DFT results

harmonic transition-state theory on RPBE//rev-vdW-DF2 gives the elementary step SiHCH3* + * → CH3* + SiH* on Si-terminated Mo3Si(110) a log10 of the forward rate constant in s⁻¹ (200 °C) of -0.7, a log10 of the forward rate constant in s⁻¹ (300 °C) of 1.6, a log10 of the forward rate constant in s⁻¹ (400 °C) of 3.2 and a log10 of the backward rate constant in s⁻¹ (300 °C, per site at unit coverages) of 4.4. r2SCAN-D4//ωB97X-D3(BJ) predicts that the gas-phase dissociative electron attachment e⁻ + SiMe2Et → SiMe2⁻ + C2H5 (remark: not checked against measurements) has a thermochemical threshold energy at 0 K of 1.93 eV. B2GP-PLYP-D3(BJ)//ωB97X-D3(BJ) predicts that gaseous RhO3 (name: rhodium trioxide) (remark: not checked against measurements) has a vertical ionization energy of 11.47 eV. rev-vdW-DF2//PBE0-D3(BJ) gives the gas-phase reaction Al(EtCp) → Al(CH3) + cyclo[C(CH2)CHCHCHCH] (remark: the same calculation in ωB97M-V missed its lab check on main-group barriers; the saddle lies below the separated products) an activation enthalpy at 298 K (one step) of 224.0 kJ/mol. ωB97M-V without VV10//ωB97X-D3(BJ) gives gaseous TaF (name: tantalum monofluoride) a dipole moment of 1.43 D. optB86b-vdW gives the HfS2/Ga2S3 heterobilayer with polar α-In2Se3-type Ga2S3 (1×1 HfS2 on the tetrahedral side of a 1×1 polar layer strained to match, P toward HfS2) (remark: not checked against measurements) a valence band offset (HfS2's edge minus the polar layer's) of -0.942 eV, a valence band edge of HfS2 relative to the vacuum below the polar layer of -7.874 eV, a conduction band offset (HfS2's edge minus the polar layer's) of -1.572 eV and a conduction band edge of HfS2 relative to the vacuum below the polar layer of -6.704 eV. ωB97M(2)//PBE0-D3(BJ) gives the gas-phase reaction Pb(OtBu)4 → Pb(OtBu)3 + OtBu (remark: not checked against measurements) a bond dissociation enthalpy at 298 K of 221.2 kJ/mol. LAK + Boltzmann transport with a constant mean free path gives FeSi-type AuBe (r²SCAN geometry) (remark: the same calculation in r2SCAN missed its lab check; the mean Hall coefficient's sign depends on the scattering that is assumed) an ordinary weak-field Hall coefficient at 295 K (negative if electron-like) of 4.13 ×10⁻¹⁰ m³/C.